high-pressure clinoenstatite (MgSiO3) in C2/c, (110) surface by DFT-r2SCAN -> non-dissociative H2 adsorption energy with the r2SCAN functional -0.17 eV
Cd3TeO6 in R-3, (11-20) surface by DFT-r2SCAN -> non-dissociative H2 adsorption energy with the r2SCAN functional -0.13 eV
perovskite CdVO3(121) slab by DFT-r2SCAN -> non-dissociative H2 adsorption energy with the r2SCAN functional -0.10 eV
SrRhSn4(010) slab in Cmcm by DFT-r2SCAN -> non-dissociative H2 adsorption energy with the r2SCAN functional -0.11 eV
La2GeS(10-14) slab in R-3m by DFT-r2SCAN -> non-dissociative H2 adsorption energy with the r2SCAN functional -0.14 eV
TiIrO4(010) slab in Cmmm by DFT-r2SCAN -> non-dissociative H2 adsorption energy with the r2SCAN functional -0.17 eV
LiScO2(001) slab in I41/amd by DFT-r2SCAN -> non-dissociative H2 adsorption energy with the r2SCAN functional -0.10 eV
BiTi8O7(010) slab in Cmmm by DFT-r2SCAN -> non-dissociative H2 adsorption energy with the r2SCAN functional -0.19 eV
Zr4Cu2In5 in P2/m, (100) surface by DFT-r2SCAN -> non-dissociative H2 adsorption energy with the r2SCAN functional -0.32 eV
LaInO in P4/nmm, (102) surface by DFT-r2SCAN -> non-dissociative H2 adsorption energy with the r2SCAN functional -0.08 eV
TiRuO4(010) slab in Cmmm by DFT-r2SCAN -> non-dissociative H2 adsorption energy with the r2SCAN functional -0.14 eV
Na2ZnSiSe4(100) slab in I-4 by DFT-r2SCAN -> non-dissociative H2 adsorption energy with the r2SCAN functional -0.09 eV